DFT results

compound & method & remark & nearest-neighbor Pd distance at the lowest-energy site [angstrom] & perpendicular height over the clean surface's highest atom, in the most favorable site [angstrom] & Bader partial charge at the energetically preferred site [e] & adatom local spin magnetic moment, magnitude, by Hirshfeld analysis at the energetically most favorable site [Bohr magnetons] \\
\hline
Ta/Pd(100) (single adatom) & DFT (PBEsol) & the adatom is metastable, as it's lower once it enters or rearranges the surface & 2.37 & 1.00 & 1.28 & 0.00 \\
Co on Mo(110)-supported pseudomorphic bilayer Pd (one adatom) & r2SCAN+rVV10 & probably depends on the cell's size; the added element's arrangement is assumed & 2.40 & 1.46 & 0.53 & 2.46 \\